Calculated properties

rhombohedral LaAlO3 (R-3c), defect pair of aluminum-site magnesium and an oxygen vacancy, charge -1, atom: O with 1 Al at 1.85 Å, 1 Mg at 2.01 Å and 4 La at 2.48 to 2.84 Å, 2.0 Å from the defect by DFT (r2SCAN) (remark: the vacancy's electrons may be shared out unevenly) => Bader charge of O (ground state) -1.52 e, change in the Bader charge of O (from the perfect crystal) 0.03 e
gaseous SnMe3(OPh), name: trimethyl(phenoxo)tin by binary-encounter-Bethe (BEB) theory on G0W0 levels//ωB97X-D3(BJ) (remark: not checked against measurements) => total electron-impact ionization cross section at 8 eV 0.0253 Å², total electron-impact ionization cross section at 10 eV 0.630 Å², total electron-impact ionization cross section at 12 eV 1.92 Å², total electron-impact ionization cross section at 15 eV 4.93 Å², total electron-impact ionization cross section at 20 eV 11.6 Å², total electron-impact ionization cross section at 30 eV 21.0 Å²
reaction Ru(cymene)(chd)* + O* → Ru(chd)* + cyclo[C(CH(CH3)2)CHCHC(CH3)(O)CHCH]* on Ru(10-15) precovered with 5.9 O per nm², 1.69 nm² cell, chd: 1,3-cyclohexadiene, cymene: p-cymene by harmonic transition-state theory on rev-vdW-DF2 (remark: this method missed its lab check on clean surfaces' barriers; the layer rearranges into a higher form than its reference, and a lower one may exist; an adsorbate's ring lies on the surface, and has nearly left its metal; an adsorbed state may be short-lived; it may split as it lands; the search may have missed a lower arrangement of the layer; an earlier saddle may be higher; may be too fast, as any rise to the separated fragments isn't counted) => log10 of the forward rate constant in s⁻¹ (200 °C, per site at unit coverages) -9.4, log10 of the forward rate constant in s⁻¹ (300 °C, per site at unit coverages) -5.5, log10 of the forward rate constant in s⁻¹ (400 °C, per site at unit coverages) -2.8
orthorhombic-phase (100) Hf0.5Zr0.5O2 on top of a-SiO2, O vacancy with added H (charge -1; 0.3 Å into the amorphous SiO2 from the interface; nearest its centre are H at 0.0 Å, Si at 1.6 Å and Hf at 2.1 Å) in a stack by PBEsol on HSE06 geometries (remark: atoms' shifts narrowly missed their lab check; one small model of the interface; the alloy is an ordered stand-in; atoms move off their sites) => initial-state Si 2p binding-energy shift caused by the defect (one atom 1.6 Å from the defect's centre) -1.39 eV, initial-state Hf 4f binding-energy shift caused by the defect (one atom 2.1 Å from the defect's centre) -0.38 eV, initial-state O 1s binding-energy shift caused by the defect (one atom 2.4 Å from the defect's centre, the lower in value of 2 sorts there) -0.87 eV, initial-state O 1s binding-energy shift caused by the defect (one atom 2.4 Å from the defect's centre, the higher in value of 2 sorts there) -0.22 eV, initial-state O 1s binding-energy shift caused by the defect (one atom 2.5 Å from the defect's centre) -0.40 eV, initial-state O 1s binding-energy shift caused by the defect (one atom 2.6 Å from the defect's centre) -0.25 eV
a-InGaO (In:Ga = 2:1), O atom (bonded to 4 In; 3.56 Å from the defect) at an O vacancy (charge +2; the missing O was bonded to 4 In; nearest metals In at 2.3 Å, In at 2.3 Å, In at 2.5 Å, In at 2.7 Å and Ga at 3.8 Å) by DFT (r2SCAN) (remark: not checked against measurements; a learned potential made the glass; without the cell's charged background, about 0.2 eV higher per unit of positive charge; with the core hole its sign may differ) => initial-state O 1s binding-energy shift (relative to its element's mean in the defect-free film) 0.15 eV, initial-state O 1s binding-energy shift (relative to the same atom without the defect) 0.18 eV
the reactant complex of the gas-phase ligand exchange Nb((CH3)3CN)(N(CH3)2)3 + Al(CH3)2Cl → Nb((CH3)3CN)(N(CH3)2)2Cl + Al(N(CH3)2)(CH3)2, singlet by ωB97X-D3(BJ) => Nb-N distance (bond that the reaction breaks) 2.21 Å, Nb-N Mayer bond order (bond that the reaction breaks) 0.52, Al-Cl distance (bond that the reaction breaks) 2.24 Å, Al-Cl Mayer bond order (bond that the reaction breaks) 0.70, Nb-Cl distance (bond that the reaction forms) 2.86 Å, Nb-Cl Mayer bond order (bond that the reaction forms) 0.42
gaseous SiClBr2, name: dibromochlorosilyl radical by binary-encounter-Bethe (BEB) theory on G0W0 levels//ωB97X-D3(BJ) (remark: not checked against measurements) => total electron-impact ionization cross section at 70 eV 14.8 Å², total electron-impact ionization cross section at 100 eV 13.8 Å², total electron-impact ionization cross section at 200 eV 10.3 Å², total electron-impact ionization cross section at 500 eV 5.74 Å², total electron-impact ionization cross section at 1000 eV 3.40 Å²
the reaction SiHCl3* → SiCl3* + H* on Si-terminated IrSi(011) (axes b < a < c) precovered with 3.8 PF3 per nm², 1.57 nm² cell by RPBE//rev-vdW-DF2 => energy of the transition state relative to the gas-phase reactant 1.57 eV, energy of the transition state less that on the clean surface, both relative to the gas 1.17 eV